Computed values

[GGA-PBEsol] Mo5Nb2Ti in I4/mmm, No. 139, Hf atom occupying a Ti lattice site, 1 in 4: energy of substitution = 0.31 eV
[HSE] Nb2O6Y in C2/m, No. 12: density of states within about 0.2 eV of the Fermi energy = 0.275 states/eV per atom
[MACE-MPA-0+D3(BJ) (machine-learned potential)] AlGa2P2Sb in Cm, No. 8: B_0 = 78 GPa
[r²SCAN] AuMg4PtRh2 in R-3m, No. 166: density of states within about 0.2 eV of the Fermi energy = 0.157 states/eV per atom
[GGA-PBEsol] Au2In3IrY3 in P-62m, No. 189: V/N = 21.7 Å³ per atom
[DFT-LDA] CsSnF3 (cesium tin fluoride) in Pnma, No. 62, (010) slab, 9.0 Å film (remark: doubtful: it includes the strain energy of another functional's geometry): specific surface energy = 0.25 J/m^2
[WC] Sn5GeSe6 in C2/m, (010) surface, 18.7 Å film (remark: doubtful: it includes the strain energy of another functional's geometry): specific surface energy = 0.49 J/m^2
[GAM] Al8Ti (001) surface in I4/mmm, No. 139, 7.8 Å film: calculated band gap = 0.00 eV